1. orthorhombic barium chloride, (010)-oriented surface, 4.7 Å thick film: HSE06@PBE ionization energy 8.80 eV